Relaxed structures from a DFT study of Ga on Hf's site near the interface of amorphous HfO2 on amorphous In3GaZn2O8

They can include metastable forms and reference structures, such as a clean host or a free molecule. Learned potentials proposed many of the starting structures, and made any amorphous part.

A periodic cell (Ga11Hf39In30O160Zn20, charge -1), relaxed in r2SCAN:
260
Lattice="11 0 0 0 11 0 0 0 26.6804" pbc="T T T"
O 4.363 5.769 0.339
In 1.723 9.253 0.272
O 5.064 0.045 0.509
Ga 0.841 4.106 0.725
O 3.472 8.272 0.725
In 9.648 1.874 0.931
O 10.527 5.433 0.963
Zn 5.095 1.895 1.068
O 0.379 7.833 1.166
O 7.046 5.281 1.372
Zn 6.909 7.353 1.358
O 7.419 9.711 1.454
O 8.837 7.366 1.662
In 9.613 9.413 1.791
In 1.916 0.975 1.917
O 0.605 2.631 1.913
In 4.91 9.509 1.923
O 0.705 10.257 1.905
O 1.948 5.077 1.976
In 3.653 6.536 2.111
Zn 7.231 0.46 2.257
O 3.588 2.18 2.403
Zn 5.903 4.143 2.365
In 8.886 5.276 2.362
Ga 0.724 6.47 2.414
O 9.241 0.441 2.468
O 6.434 2.3 2.508
O 5.409 7.609 2.745
O 9.155 3.216 2.78
O 3.149 10.42 2.9
Zn 3.028 3.82 3.269
O 2.11 7.36 3.304
O 4.613 5.03 3.443
O 5.795 10.725 3.529
O 10.516 5.933 3.697
In 1.543 9.282 3.682
Zn 4.241 0.862 3.809
O 10.266 9.12 3.894
Zn 7.741 2.461 3.966
In 0.003 3.402 3.985
O 7.883 5.632 4.247
O 0.679 1.31 4.284
In 9.943 0.156 4.501
In 5.778 6.579 4.645
In 9.235 7.403 4.649
O 1.871 3.963 4.779
O 8.003 0.709 4.944
O 7.279 8.103 4.9
In 6.637 9.96 5.307
O 3.491 1.345 5.47
O 9.794 3.673 5.649
O 7.05 3.11 5.688
O 3.839 6.921 5.665
O 1.848 9.327 5.747
Ga 8.088 4.665 5.862
In 1.533 1.162 6.227
In 2.608 5.279 6.209
O 4.743 9.719 6.325
O 6.307 5.522 6.367
O 10.646 0.045 6.519
O 9.899 7.933 6.549
Ga 3.349 8.48 6.505
Ga 4.253 0.424 6.884
Zn 5.493 3.605 6.865
In 7.624 1.438 6.955
Zn 0.312 9.179 6.959
O 7.45 10.364 7.204
O 5.559 1.582 7.411
O 3.816 4.243 7.499
O 8.806 5.315 7.467
O 1.013 5.535 7.471
In 10.573 3.983 7.668
O 2.732 0.312 7.893
O 0.847 2.261 7.923
Ga 9.139 7.059 7.935
O 9.071 2.327 8.09
Zn 6.354 6.071 8.175
O 2.836 8.098 8.243
In 10.308 0.578 8.56
O 6.327 4.085 8.806
O 7.531 7.561 8.75
O 0.493 9.759 8.851
Zn 1.47 6.729 8.965
In 7.019 9.68 9.091
Zn 2.131 1.935 9.348
O 10.406 7.021 9.285
Zn 5.408 1.309 9.415
In 2.639 9.795 9.507
In 4.304 4.464 9.552
O 4.965 10.378 9.595
O 7.276 1.194 9.711
O 9.049 10.023 9.73
In 8.01 3.354 9.754
O 10.042 4.236 9.801
O 5.266 6.434 9.829
O 3.982 2.444 9.886
O 2.643 5.645 10.232
Ga 10.509 8.795 10.248
O 10.426 1.196 10.518
O 2.311 0.449 10.73
O 1.338 8.018 10.697
Ga 9.796 5.901 10.779
In 7.006 7.062 11.001
In 3.753 7.188 11.123
O 1.648 2.955 11.189
O 7.998 5.252 11.17
O 6.646 9.095 11.171
In 8.525 0.554 11.256
O 9.159 7.653 11.336
In 10.599 3.025 11.596
O 3.544 9.154 11.597
Ga 5.148 10.126 11.57
Zn 0.764 0.377 11.843
O 8.488 2.685 11.771
In 3.557 1.916 11.93
O 4.054 4.074 12.092
In 2.025 4.784 12.107
O 10.803 9.684 12.07
O 5.43 0.888 12.238
O 10.865 5.234 12.178
O 5.402 6.762 12.55
In 1.345 8.343 12.78
Zn 8.037 4.203 12.908
In 9.131 8.787 13.107
O 8.075 10.693 13.054
O 10.815 1.493 13.151
O 2.595 6.589 13.17
Ga 4.978 5.101 13.271
O 2.604 0.983 13.562
O 5.21 9.85 13.684
O 6.388 4.092 13.813
O 10.714 7.497 13.87
O 1.224 3.919 13.956
Zn 5.871 8.042 14.004
O 7.726 7.702 14.094
Hf 6.354 0.423 14.234
Zn 3.379 10.364 14.341
O 9.196 4.576 14.41
Hf 10.968 5.582 14.382
Zn 9.778 0.7 14.681
Hf 1.18 2.021 14.691
O 2.246 8.765 14.661
O 4.301 5.298 15.003
O 5.188 1.923 15.108
O 8.072 0.454 15.403
Hf 3.131 6.998 15.356
O 0.477 10.924 15.383
Zn 8.277 6.709 15.594
O 10.432 2.416 15.652
O 4.896 7.974 15.69
Hf 5.799 3.901 15.792
O 1.482 5.912 15.825
O 2.456 2.358 16.228
O 5.858 10.759 16.193
O 9.995 5.949 16.251
O 3.114 10.706 16.292
O 7.465 2.813 16.383
Hf 9.253 3.846 16.432
O 6.917 5.464 16.398
Hf 1.361 9.729 16.69
Hf 4.331 1.193 16.869
O 7.639 7.937 17.078
Hf 5.81 8.934 17.228
Hf 7.781 0.92 17.331
O 2.484 7.83 17.273
O 4.62 3.411 17.354
O 10.79 8.285 17.395
O 0.155 4.119 17.576
Hf 0.649 6.414 17.663
O 9.461 10.679 17.669
Hf 2.046 3.323 17.91
O 9.255 2.1 18.189
O 8.633 4.664 18.204
O 5.939 1.281 18.327
Hf 7.085 6.024 18.373
Hf 9.038 8.801 18.372
O 5.303 7.396 18.454
O 4.492 9.912 18.535
O 7.217 10.028 18.549
O 1.287 10.674 18.475
O 3.359 1.871 18.69
O 2.191 5.191 18.72
O 0.904 2.148 19.109
Hf 10.492 0.571 19.212
O 5.972 4.814 19.341
Hf 10.062 3.688 19.418
Hf 3.611 8.164 19.417
Hf 5.235 3.002 19.471
O 10.688 5.877 19.506
O 8.352 7.181 19.533
O 1.503 7.728 19.766
O 10.013 9.492 20.01
Hf 2.475 0.713 20.14
Hf 5.888 10.713 20.059
O 6.817 2.43 20.522
O 9.81 1.95 20.63
O 4.499 1.053 20.748
O 8.703 4.487 20.717
Hf 1.538 5.775 20.657
O 3.632 6.573 20.668
O 2.696 9.738 20.767
O 5.052 9.041 20.921
O 0.601 0.197 21.011
O 0.46 3.997 21.041
O 4.26 3.701 21.144
Hf 9.319 6.298 21.186
Hf 0.695 9.082 21.216
O 7.309 10.618 21.414
O 2.25 1.943 21.76
O 0.113 6.969 21.894
Hf 7.537 3.446 22.028
Hf 0.205 2.147 22.112
O 8.089 7.572 22.147
Hf 4.422 5.505 22.24
O 6.431 5.201 22.396
O 2.259 5.63 22.552
Hf 3.876 9.144 22.622
Hf 4.133 2.172 22.665
Hf 8.205 9.504 22.697
O 1.945 8.546 22.848
O 10.231 9.398 22.816
O 4.182 0.051 23.121
O 8.898 2.352 23.102
O 8.904 5.269 23.157
O 6.177 2.38 23.269
O 4.742 7.37 23.284
O 4.039 4.074 23.642
O 0.604 0.68 23.727
O 0.367 3.273 23.814
Hf 7.322 6.537 23.837
Hf 1.323 6.83 23.85
O 7.229 8.639 24.262
O 8.619 10.854 24.3
Ga 9.852 4.233 24.54
Hf 7.6 1.726 24.621
O 3.221 1.862 24.575
Hf 10.53 10.245 24.709
O 6.154 0.217 24.918
O 10.871 5.882 24.931
O 3.753 9.219 24.862
O 5.761 5.796 24.998
O 2.792 6.312 25.081
Hf 1.153 1.945 25.247
Hf 4.143 0.144 25.257
O 8.169 3.595 25.267
O 0.585 8.481 25.254
Hf 3.905 4.329 25.619
O 8.315 6.45 25.604
Hf 4.496 7.391 25.578
Hf 7.299 9.918 26.055
O 10.852 0.608 26.193
O 10.62 3.188 26.195
Zn 6.908 4.677 26.225
O 9.314 9.175 26.248
O 2.208 3.515 26.299
O 5.367 3.196 26.375
Hf 10.025 7.103 26.374
O 2.388 0.302 26.497
O 7.953 1.036 26.614
O 6.015 8.341 26.58

A periodic cell (Ga11Hf39In30O160Zn20, charge +1), relaxed in r2SCAN:
260
Lattice="11 0 0 0 11 0 0 0 26.6804" pbc="T T T"
In 1.713 9.152 0.226
O 4.267 5.705 0.353
O 4.984 0.01 0.535
Ga 0.987 4.138 0.764
O 3.457 8.21 0.753
In 9.522 1.775 0.866
O 10.554 5.279 0.886
O 0.578 2.349 0.975
Zn 5.043 1.859 1.1
O 0.408 7.682 1.088
O 6.969 5.31 1.53
Zn 6.93 7.425 1.474
O 7.43 9.563 1.472
O 8.89 7.265 1.615
In 9.617 9.337 1.767
O 0.677 10.15 1.845
In 4.829 9.464 1.935
In 1.792 0.927 2.019
Zn 7.202 0.357 2.228
O 1.866 4.843 2.217
In 3.681 6.435 2.159
In 8.88 5.222 2.338
O 9.219 0.376 2.429
O 3.498 2.132 2.424
Ga 0.722 6.406 2.395
O 6.497 2.262 2.472
Zn 5.889 4.065 2.481
O 9.316 3.183 2.764
O 5.37 7.582 2.785
O 3.085 10.373 2.921
O 2.113 7.256 3.277
Zn 3.092 3.664 3.541
O 4.586 4.963 3.527
O 5.783 10.681 3.498
O 10.535 5.866 3.694
In 1.528 9.172 3.677
Zn 4.224 0.778 3.798
Zn 7.8 2.429 3.947
O 10.275 9.092 3.87
O 0.691 1.502 4.007
In 10.989 3.656 4.118
O 7.935 5.64 4.263
In 10.012 0.207 4.423
In 5.787 6.588 4.684
In 9.235 7.4 4.694
O 8.057 0.7 4.921
O 7.278 8.116 4.868
O 1.882 3.833 5.033
In 6.658 9.976 5.31
O 3.527 1.427 5.415
O 7.063 3.112 5.646
O 9.771 3.692 5.731
O 3.865 6.934 5.681
O 1.852 9.218 5.708
Ga 8.067 4.679 5.897
In 1.571 1.487 6.134
In 2.65 5.335 6.334
O 4.729 9.779 6.271
O 10.805 0.205 6.386
O 6.305 5.512 6.383
O 9.897 8.034 6.549
Ga 3.377 8.505 6.514
Ga 4.234 0.474 6.864
In 7.646 1.458 6.944
Zn 5.508 3.604 6.903
Zn 0.346 9.278 6.92
O 7.472 10.388 7.19
O 5.572 1.599 7.39
O 8.811 5.407 7.456
O 1 5.633 7.485
O 3.833 4.237 7.562
In 10.566 4.079 7.732
O 2.7 0.409 7.832
O 0.864 2.378 7.921
Ga 9.146 7.151 7.945
O 9.083 2.352 8.091
Zn 6.4 6.085 8.2
O 2.875 8.148 8.255
In 10.386 0.657 8.519
O 7.527 7.62 8.743
O 6.354 4.102 8.807
O 0.502 9.824 8.802
Zn 1.471 6.808 9.002
In 7.032 9.738 9.098
Zn 2.157 2 9.339
O 10.403 7.074 9.293
Zn 5.417 1.337 9.408
In 2.655 9.869 9.474
In 4.339 4.496 9.617
O 4.948 10.412 9.574
O 7.283 1.196 9.702
O 9.077 10.066 9.709
In 8.017 3.366 9.774
O 10.036 4.285 9.815
O 5.293 6.455 9.836
O 4.006 2.474 9.895
O 2.657 5.707 10.242
Ga 10.517 8.854 10.243
O 10.457 1.245 10.495
O 2.316 0.501 10.709
O 1.329 8.091 10.682
Ga 9.794 5.954 10.796
In 7.021 7.111 11.019
In 3.783 7.246 11.106
In 8.567 0.58 11.239
O 1.667 3.008 11.185
O 8.002 5.292 11.177
O 6.635 9.139 11.156
O 9.159 7.704 11.344
In 10.619 3.065 11.599
O 3.535 9.198 11.604
Ga 5.14 10.168 11.561
Zn 0.783 0.418 11.841
O 8.506 2.71 11.768
In 3.564 1.952 11.936
O 4.071 4.12 12.073
In 2.036 4.834 12.113
O 10.813 9.732 12.077
O 5.429 0.919 12.233
O 10.873 5.276 12.183
O 5.403 6.799 12.548
In 1.355 8.383 12.781
Zn 8.059 4.237 12.904
O 8.083 10.729 13.035
O 10.819 1.532 13.146
In 9.147 8.829 13.121
O 2.591 6.628 13.194
Ga 5.001 5.133 13.264
O 2.596 1.01 13.557
O 5.209 9.878 13.683
O 6.401 4.104 13.792
O 10.725 7.533 13.882
O 1.226 3.954 13.959
Zn 5.878 8.077 13.996
O 7.732 7.728 14.079
Hf 6.369 0.435 14.219
Zn 3.379 10.39 14.34
O 9.197 4.628 14.419
Hf 10.977 5.616 14.391
Zn 9.772 0.739 14.667
Hf 1.177 2.054 14.691
O 2.239 8.788 14.693
O 4.321 5.308 14.999
O 5.197 1.934 15.089
O 8.085 0.424 15.403
Hf 3.143 7.001 15.351
O 0.48 10.964 15.38
Zn 8.286 6.712 15.56
O 10.418 2.442 15.66
O 4.9 7.987 15.677
Hf 5.821 3.892 15.765
O 1.489 5.931 15.853
O 2.459 2.388 16.229
O 5.864 10.773 16.193
O 10.001 5.961 16.281
O 3.113 10.732 16.298
O 7.485 2.794 16.38
Hf 9.245 3.879 16.44
O 6.971 5.434 16.386
Hf 1.357 9.752 16.656
Hf 4.347 1.211 16.854
O 7.64 7.93 17.057
Hf 5.818 8.938 17.21
Hf 7.789 0.906 17.326
O 4.676 3.399 17.35
O 2.529 7.829 17.313
O 10.814 8.288 17.377
O 0.126 4.094 17.607
Hf 0.648 6.415 17.677
O 9.488 10.672 17.658
Hf 2.005 3.299 17.924
O 8.617 4.623 18.245
O 5.945 1.267 18.332
O 9.23 2.053 18.288
Hf 9.046 8.8 18.325
Hf 7.077 6.013 18.353
O 5.307 7.379 18.428
O 4.494 9.89 18.536
O 7.231 10.018 18.531
O 1.288 10.667 18.479
O 3.358 1.871 18.682
O 2.181 5.157 18.738
Hf 10.478 0.54 19.247
O 0.883 2.129 19.151
Hf 3.577 8.127 19.322
Hf 5.248 2.997 19.445
O 5.978 4.822 19.372
Hf 10.043 3.639 19.459
O 10.673 5.817 19.525
O 8.362 7.171 19.497
O 1.448 7.676 19.722
O 10.003 9.474 19.997
Hf 5.906 10.695 20.045
Hf 2.498 0.651 20.089
O 6.804 2.418 20.545
Hf 1.512 5.742 20.65
O 4.504 1.013 20.742
O 9.833 1.899 20.75
O 3.597 6.583 20.653
O 2.714 9.666 20.71
O 8.709 4.457 20.771
O 5.103 9.04 20.934
O 0.645 0.153 21.021
O 4.255 3.665 21.12
O 0.46 3.958 21.12
Hf 9.288 6.3 21.136
Hf 0.702 9.041 21.171
O 7.346 10.646 21.393
O 2.289 1.904 21.733
O 0.083 6.939 21.888
Hf 7.476 3.458 22.045
Hf 0.317 2.087 22.126
O 8.019 7.533 22.114
Hf 4.382 5.475 22.177
O 6.382 5.167 22.405
O 2.254 5.6 22.543
Hf 4.145 2.116 22.636
Hf 3.892 9.096 22.57
Hf 8.19 9.464 22.639
O 1.945 8.513 22.8
O 10.209 9.371 22.762
O 4.147 0.001 23.125
O 8.806 5.277 23.165
O 6.162 2.297 23.297
O 8.83 2.581 23.326
O 4.784 7.335 23.276
O 4.03 4.018 23.583
O 0.751 0.573 23.746
Hf 7.225 6.535 23.823
Hf 1.309 6.825 23.81
O 0.357 3.105 23.963
Ga 9.885 4.213 24.241
O 8.608 10.825 24.229
O 7.246 8.597 24.25
Hf 7.528 1.587 24.646
O 3.261 1.831 24.633
Hf 10.536 10.203 24.629
O 10.838 5.833 24.837
O 6.129 0.077 24.905
O 3.7 9.155 24.867
O 5.666 5.74 25.004
O 2.762 6.306 25.058
O 0.563 8.435 25.211
Hf 4.127 0.062 25.256
Hf 1.264 1.787 25.346
Hf 3.868 4.299 25.536
O 8.237 6.354 25.608
Hf 4.434 7.36 25.597
O 7.779 3.402 25.674
O 9.224 3.431 25.929
O 10.635 0.675 26.019
O 2.027 3.685 26.047
Hf 7.306 9.785 26.043
O 9.316 9.089 26.217
Hf 9.988 7.007 26.311
O 2.303 0.197 26.442
O 5.228 3.176 26.434
Zn 6.698 4.853 26.391
O 7.85 0.852 26.637
O 5.999 8.26 26.579

A periodic cell (Ga11Hf39In30O160Zn20, charge +1), relaxed in r2SCAN:
260
Lattice="11 0 0 0 11 0 0 0 26.6804" pbc="T T T"
O 4.358 5.772 0.34
In 1.712 9.254 0.268
O 5.049 0.059 0.527
Ga 0.837 4.113 0.722
O 3.46 8.273 0.725
In 9.654 1.877 0.936
O 10.513 5.435 0.962
Zn 5.035 1.916 1.063
O 0.358 7.839 1.171
O 7.04 5.314 1.372
Zn 6.911 7.389 1.387
O 7.416 9.676 1.454
O 8.828 7.373 1.689
In 9.634 9.41 1.787
In 1.901 0.981 1.932
O 0.59 2.638 1.915
In 4.865 9.513 1.926
O 0.704 10.26 1.911
O 1.938 5.082 1.976
Zn 7.199 0.486 2.108
In 3.644 6.537 2.111
Zn 5.892 4.152 2.328
O 3.569 2.188 2.411
In 8.878 5.268 2.369
Ga 0.714 6.473 2.418
O 9.203 0.428 2.456
O 6.42 2.303 2.493
O 5.398 7.621 2.746
O 9.136 3.209 2.793
O 3.14 10.43 2.92
Zn 3.02 3.83 3.275
O 2.101 7.363 3.305
O 4.615 5.028 3.437
O 5.81 10.749 3.475
O 10.502 5.931 3.697
In 1.534 9.284 3.693
Zn 4.249 0.872 3.805
O 10.258 9.127 3.896
Zn 7.706 2.43 3.96
In -0.001 3.402 3.981
O 0.67 1.305 4.272
O 7.873 5.63 4.26
In 9.928 0.16 4.498
In 5.771 6.574 4.64
In 9.226 7.411 4.645
O 1.862 3.971 4.784
O 7.264 8.095 4.917
O 7.992 0.715 4.958
In 6.63 9.969 5.273
O 3.495 1.369 5.461
O 7.064 3.105 5.707
O 9.806 3.672 5.658
O 3.844 6.927 5.66
O 1.847 9.343 5.752
Ga 8.117 4.652 5.855
In 1.533 1.156 6.215
In 2.619 5.286 6.199
O 4.734 9.741 6.285
O 6.282 5.489 6.374
O 10.639 0.053 6.518
O 9.905 7.929 6.542
Ga 3.352 8.491 6.497
Ga 4.256 0.44 6.869
Zn 5.513 3.61 6.855
In 7.638 1.422 6.981
Zn 0.306 9.186 6.957
O 7.413 10.359 7.194
O 5.556 1.612 7.405
O 3.842 4.245 7.488
O 8.802 5.318 7.462
O 1.042 5.525 7.489
In 10.583 3.981 7.677
O 2.742 0.321 7.887
O 0.858 2.261 7.919
Ga 9.146 7.061 7.931
O 9.086 2.33 8.1
Zn 6.369 6.07 8.181
O 2.843 8.097 8.235
In 10.335 0.586 8.567
O 7.536 7.558 8.748
O 6.33 4.088 8.802
O 0.505 9.762 8.85
Zn 1.475 6.734 8.978
In 7.024 9.674 9.088
Zn 2.144 1.929 9.337
O 10.414 7.021 9.277
Zn 5.41 1.308 9.414
In 2.654 9.793 9.495
In 4.315 4.466 9.561
O 4.971 10.378 9.59
O 7.28 1.197 9.691
O 9.055 10.033 9.722
In 8.013 3.365 9.751
O 10.048 4.244 9.799
O 5.276 6.432 9.833
O 3.986 2.446 9.882
O 2.647 5.642 10.234
Ga 10.515 8.804 10.243
O 10.444 1.19 10.537
O 2.314 0.448 10.716
O 1.335 8.004 10.689
Ga 9.805 5.91 10.78
In 7.012 7.067 11.013
In 3.763 7.183 11.128
In 8.523 0.557 11.247
O 1.652 2.942 11.198
O 8.009 5.259 11.175
O 6.659 9.105 11.173
O 9.172 7.666 11.328
In 10.599 3.036 11.591
O 3.543 9.153 11.583
Ga 5.149 10.124 11.568
O 8.489 2.686 11.758
Zn 0.792 0.395 11.862
In 3.57 1.92 11.927
O 4.061 4.072 12.091
In 2.03 4.776 12.114
O 10.831 9.691 12.073
O 5.434 0.888 12.233
O 10.871 5.232 12.177
O 5.406 6.76 12.552
In 1.344 8.325 12.779
Zn 8.034 4.198 12.906
In 9.144 8.788 13.105
O 8.111 10.71 13.066
O 10.791 1.491 13.154
O 2.6 6.583 13.168
Ga 4.985 5.099 13.274
O 2.568 0.954 13.525
O 5.209 9.852 13.676
O 6.389 4.082 13.817
O 10.71 7.483 13.868
O 1.211 3.894 13.956
Zn 5.873 8.044 14.004
O 7.728 7.701 14.079
Hf 6.346 0.427 14.239
Zn 3.375 10.349 14.333
O 9.202 4.545 14.409
Hf 10.965 5.566 14.384
Zn 9.743 0.673 14.644
Hf 1.182 1.99 14.693
O 2.235 8.759 14.66
O 4.303 5.294 15.005
O 5.175 1.92 15.104
O 8.057 0.434 15.416
Hf 3.127 6.994 15.355
O 0.462 10.934 15.38
O 10.392 2.395 15.628
Zn 8.276 6.721 15.587
O 4.891 7.973 15.683
Hf 5.788 3.897 15.794
O 1.475 5.906 15.82
O 2.441 2.348 16.222
O 5.842 10.757 16.19
O 9.977 5.938 16.257
O 3.1 10.707 16.278
O 7.449 2.802 16.394
Hf 9.228 3.846 16.439
O 6.941 5.444 16.393
Hf 1.352 9.723 16.689
Hf 4.324 1.183 16.87
O 7.631 7.933 17.073
Hf 5.801 8.932 17.22
Hf 7.774 0.913 17.338
O 2.474 7.827 17.268
O 4.601 3.404 17.354
O 10.785 8.284 17.388
O 0.151 4.099 17.557
Hf 0.649 6.416 17.658
O 9.458 10.681 17.678
Hf 2.049 3.318 17.907
O 9.261 2.106 18.177
O 8.632 4.663 18.222
O 5.932 1.27 18.332
Hf 7.067 6.043 18.362
O 5.302 7.383 18.449
Hf 9.034 8.8 18.369
O 4.483 9.901 18.529
O 7.21 10.02 18.541
O 1.286 10.668 18.473
O 3.353 1.858 18.687
O 2.182 5.187 18.711
O 0.902 2.145 19.109
Hf 10.493 0.563 19.218
O 5.988 4.793 19.322
Hf 10.083 3.68 19.422
Hf 3.605 8.155 19.417
Hf 5.224 2.985 19.471
O 10.687 5.866 19.497
O 8.349 7.174 19.526
O 1.499 7.72 19.761
O 10.01 9.483 20.009
Hf 2.478 0.701 20.138
Hf 5.883 10.694 20.057
O 6.819 2.441 20.524
O 9.812 1.944 20.635
O 4.507 1.048 20.746
O 8.717 4.472 20.723
Hf 1.54 5.769 20.654
O 3.63 6.557 20.659
O 2.697 9.727 20.765
O 5.049 9.027 20.919
O 0.604 0.188 21.011
O 0.472 3.987 21.038
O 4.26 3.696 21.14
Hf 9.315 6.294 21.176
Hf 0.694 9.074 21.215
O 7.311 10.617 21.403
O 2.256 1.933 21.76
O 0.109 6.959 21.888
Hf 7.543 3.451 22.039
Hf 0.219 2.139 22.113
O 8.092 7.568 22.146
Hf 4.417 5.5 22.239
O 6.428 5.199 22.39
O 2.259 5.625 22.55
Hf 3.873 9.14 22.623
Hf 4.132 2.167 22.666
Hf 8.206 9.502 22.686
O 1.942 8.539 22.846
O 10.227 9.399 22.815
O 4.185 0.046 23.125
O 8.889 2.353 23.127
O 8.889 5.248 23.162
O 6.182 2.375 23.279
O 4.738 7.366 23.284
O 4.041 4.065 23.64
O 0.607 0.673 23.731
O 0.37 3.264 23.813
Hf 7.313 6.532 23.829
Hf 1.319 6.822 23.845
O 7.219 8.636 24.251
O 8.608 10.847 24.31
Ga 9.851 4.216 24.54
Hf 7.588 1.723 24.633
O 3.223 1.859 24.58
Hf 10.528 10.24 24.706
O 6.149 0.209 24.933
O 10.865 5.875 24.926
O 3.745 9.214 24.865
O 5.756 5.794 24.996
O 2.79 6.302 25.081
Hf 4.134 0.138 25.261
Hf 1.153 1.941 25.25
O 8.17 3.577 25.302
O 0.579 8.473 25.254
Hf 3.898 4.328 25.616
O 8.307 6.451 25.601
Hf 4.487 7.386 25.574
Hf 7.303 9.883 26.021
O 10.84 0.606 26.197
O 10.62 3.188 26.194
Zn 6.915 4.698 26.224
O 9.312 9.166 26.248
O 2.207 3.51 26.305
O 5.368 3.213 26.39
Hf 10.025 7.092 26.364
O 2.381 0.3 26.504
O 6.014 8.338 26.58
O 7.929 1.012 26.665
